Formula, Symmetry, Case, Theory, Density of electronic states g(E) within roughly 0.2 eV on either side of the Fermi level [states/eV per atom], Spin polarisation near the Fermi level [%], Highest spin magnetic moment among all atomic sites [Bohr magnetons], experimental value
RhMn, Pm-3m, on the lattice of RhGa, HSE12s, 0.339, -17.42, 4.321, "unstrained RhMn (tetragonal CuAu (L1_0) type, P4/mmm): ordered moment = 2.3 μB (for Mn, 77 K, neutron diffraction)"